Computed values

a-SiO2 (4.1 OH/nm²), C atom (bonded to 2 H, N and C; C-N 1.50 Å, C-C 1.52 Å) of intact adsorbed Hf(NEtMe)4, coverage 0.69 × 10¹⁴ cm⁻²; HSE06 ΔSCF on r2SCAN+rVV10 geometries (remark: not checked against measurements; one small patch, and a learned potential made the glass; the surface is metastable, as it has a lower form; at best metastable, as a reacted form is lower); core-level C 1s binding-energy shift (relative to C bonded to 2 H, N and C in gaseous Hf(NEtMe)4): 0.67 eV